First-principles data

We ran r2SCAN on the potassium chromium selenide KCrSe$_2$ (space group R-3m) and found that its DOS effective mass of electrons m$_{de}$ is 1.08 mₑ, its smallest principal value of the conduction-band effective mass tensor is 0.43 mₑ, its maximum directional electron effective mass is 0.87 mₑ, its energy separation to the next conduction band at the CBM is 0.96 eV, its hole density-of-states effective mass is 2.11 mₑ and its minimum eigenvalue of the hole effective-mass tensor is 1.32 mₑ.
We ran r²SCAN+D4 on MoONCl (space group P21/m) and found that its DOS effective mass of electrons m$_{de}$ is 1.63 mₑ, its minimum interband spacing to the next-higher band over near-edge electron states is 0.17 eV, its smallest principal value of the conduction-band effective mass tensor is 0.55 mₑ, its maximum directional electron effective mass is 3.91 mₑ, its energy separation to the next conduction band at the CBM is 0.35 eV and its hole density-of-states effective mass is 7.24 mₑ.
When the lead tin iodide PbSnI$_4$ (space group C2/m) is calculated with r2SCAN, the DOS effective mass of electrons m$_{de}$ is 0.43 mₑ, the smallest principal value of the conduction-band effective mass tensor is 0.27 mₑ, the maximum directional electron effective mass is 1.29 mₑ, the energy separation to the next conduction band at the CBM is 0.56 eV, the hole density-of-states effective mass is 1.20 mₑ and the minimum eigenvalue of the hole effective-mass tensor is 0.74 mₑ.
We ran r²SCAN+rVV10 on the barium lead selenide BaPbSe$_2$ (space group R-3m) and found that its DOS effective mass of electrons m$_{de}$ is 0.31 mₑ, its smallest principal value of the conduction-band effective mass tensor is 0.21 mₑ, its maximum directional electron effective mass is 0.81 mₑ, its energy separation to the next conduction band at the CBM is 1.22 eV, its hole density-of-states effective mass is 0.60 mₑ and its minimum eigenvalue of the hole effective-mass tensor is 0.53 mₑ.
When InGa$_2$AsP$_2$ (space group C2) is calculated with r²SCAN+rVV10, the DOS effective mass of electrons m$_{de}$ is 0.10 mₑ, the smallest principal value of the conduction-band effective mass tensor is 0.10 mₑ, the maximum directional electron effective mass is 0.11 mₑ, the energy separation to the next conduction band at the CBM is 0.47 eV, the hole density-of-states effective mass is 1.07 mₑ and the minimum eigenvalue of the hole effective-mass tensor is 0.36 mₑ.
When GeCl$_2$ (space group C2/c) is calculated with r2SCAN, the DOS effective mass of electrons m$_{de}$ is 1.10 mₑ, the smallest principal value of the conduction-band effective mass tensor is 0.40 mₑ, the maximum directional electron effective mass is 4.71 mₑ, the energy separation to the next conduction band at the CBM is 0.26 eV, the hole density-of-states effective mass is 0.68 mₑ and the minimum eigenvalue of the hole effective-mass tensor is 0.39 mₑ.
When AuCrSeS (space group R3m) is calculated with r²SCAN+rVV10, the DOS effective mass of electrons m$_{de}$ is 2.09 mₑ, the smallest principal value of the conduction-band effective mass tensor is 0.53 mₑ, the maximum directional electron effective mass is 0.72 mₑ, the energy separation to the next conduction band at the CBM is 0.82 eV, the hole density-of-states effective mass is 0.91 mₑ and the minimum eigenvalue of the hole effective-mass tensor is 0.50 mₑ.
When rock-salt AgBr (space group Fm-3m) is calculated with r2SCAN, the DOS effective mass of electrons m$_{de}$ is 0.22 mₑ, the smallest principal value of the conduction-band effective mass tensor is 0.22 mₑ, the maximum directional electron effective mass is 0.22 mₑ, the energy separation to the next conduction band at the CBM is 5.00 eV, the hole density-of-states effective mass is 5.10 mₑ and the minimum eigenvalue of the hole effective-mass tensor is 0.65 mₑ. In the lab, it shows an electron mass of 0.29 m_e (polaron) and a hole mass of 1.1 m_e (polaron mass, cyclotron resonance).
When c-Na$_3$SbS$_4$ is calculated with r2SCAN, the DOS effective mass of electrons m$_{de}$ is 0.98 mₑ, the smallest principal value of the conduction-band effective mass tensor is 1.04 mₑ, the maximum directional electron effective mass is 1.04 mₑ, the energy separation to the next conduction band at the CBM is 1.95 eV, the hole density-of-states effective mass is 3.06 mₑ and the minimum eigenvalue of the hole effective-mass tensor is 1.58 mₑ.
We ran r²SCAN+D4 on the bismuth rhodium sulfide BiRhS (space group P2$_1$3) and found that its DOS effective mass of electrons m$_{de}$ is 3.14 mₑ, its minimum interband spacing to the next-higher band over near-edge electron states is 0.00 eV, its smallest principal value of the conduction-band effective mass tensor is 0.94 mₑ, its maximum directional electron effective mass is 0.94 mₑ, its energy separation to the next conduction band at the CBM is 0.03 eV and its hole density-of-states effective mass is 2.20 mₑ.
We ran r²SCAN+rVV10 on ordered Mg$_{0.5}$Zn$_{0.5}$GeAs$_2$ (space group I-4) and found that its DOS effective mass of electrons m$_{de}$ is 0.08 mₑ, its smallest principal value of the conduction-band effective mass tensor is 0.09 mₑ, its maximum directional electron effective mass is 0.09 mₑ, its energy separation to the next conduction band at the CBM is 0.68 eV, its hole density-of-states effective mass is 0.41 mₑ and its minimum eigenvalue of the hole effective-mass tensor is 0.27 mₑ.
We ran r2SCAN on the radium beryllium oxide RaBe$_3$O$_4$ (space group P-62c) and found that its DOS effective mass of electrons m$_{de}$ is 0.43 mₑ, its smallest principal value of the conduction-band effective mass tensor is 0.38 mₑ, its maximum directional electron effective mass is 0.57 mₑ, its energy separation to the next conduction band at the CBM is 0.46 eV, its hole density-of-states effective mass is 2.33 mₑ and its minimum eigenvalue of the hole effective-mass tensor is 1.18 mₑ.